{"formula": "a-InGaZnO4", "case": "In atom (bonded to 6 O at 2.09 to 2.38 Å), defect-free, quenched sample 2", "xc": "r²SCAN with semicore states", "remark": "such values missed their lab check, which had only other elements; a learned potential made the glass", "¹¹⁵In quadrupolar coupling constant C_Q [MHz]": 223}